| crystal | space group | case | method | remark | γ_surf [J/m^2] |
|---|---|---|---|---|---|
| (100) TiIrO4 surface | Pmn21, #31 | film thickness 9.2 Å | PBEsol | - | 2.0 |
| (010) Sr3SSe2 surface | Immm, #71 | film thickness 9.2 Å | BLYP | doubtful: it includes the strain energy of another functional's geometry | 0.3 |
| (10-10) Ag3In surface | P63/mmc, #194 | film thickness 10.2 Å | LDA | doubtful: it includes the strain energy of another functional's geometry | 1.0 |
| HfFeIrGa | F-43m | (110) surface, 8.7 Å film | r2SCAN | - | 1.9 |
| (010) Pt5Cu surface | Cmmm, #65 | film thickness 11.6 Å | r2SCAN | - | 1.9 |
| (111) vacancy-ordered double perovskite cesium hexachlorotellurate surface | - | film thickness 18.1 Å | PBEsol | - | 0.1 |
| (010) GaAlS2Se surface | Cm, #8 | film thickness 5.6 Å | HSE06 | doubtful: the cells may differ in a second way, such as a distortion that only some of them made, so their differences needn't come from the stated change | 0.5 |
| (110) Ti5Pt4Pd surface | P4/mmm, #123 | film thickness 5.9 Å | r2SCAN | - | 2.1 |
| Pt8Sb | I4/mmm | (110) surface, 11.9 Å film | HSE06 | doubtful: it includes the strain energy of another functional's geometry | 2.0 |
| (001) TiNiAl2 surface | Cmcm, #63 | film thickness 9.4 Å | r2SCAN | - | 2.3 |
| Cs2AgGaCl6 | Fm-3m | (110) surface, 7.2 Å film | LDA | doubtful: it includes the strain energy of another functional's geometry | 0.3 |
| (110) lithia surface | Fm-3m, #225 | film thickness 4.9 Å | r2SCAN | - | 1.1 |
| HfSnGe2O8 | Cmmm | (010) surface, 9.9 Å film | r²SCAN+rVV10 | - | 1.7 |
| (100) LaAgOSe surface | P4/nmm, #129 | film thickness 6.1 Å | PBEsol | - | 0.9 |
| (101) Ba3Cu2O6 surface | I4/mmm, #139 | film thickness 3.8 Å | r2SCAN | doubtful: it includes the strain energy of another functional's geometry | 0.8 |
| CsLaTe2 | R3m | (11-20) surface, 4.7 Å film | r²SCAN+SOC | doubtful: it includes the strain energy of another functional's geometry | 0.3 |